{"formula": "Pb₂CdSe₃", "sg": "#164", "case": "(101̄0)-oriented surface, 10.9 Å film", "xc": "HSE12", "electron affinity [eV]": 3.79}
{"formula": "HfTe", "case": "(11-20) film, about 7 Å thick, with Se for the outermost Te", "xc": "HSE06", "remark": "doubtful: this k-mesh is coarse for a metal", "electron affinity [eV]": 3.26}
{"formula": "Ag₂GeSSe₂", "sg": "#36", "case": "(010)-oriented surface, 3.6 Å film", "xc": "r2SCAN", "electron affinity [eV]": 3.76}
{"formula": "ordered Cs₀.₂K₀.₈H", "sg": "#12", "case": "(110)-oriented surface, 11.5 Å film", "xc": "HSEsol", "electron affinity [eV]": 0.80}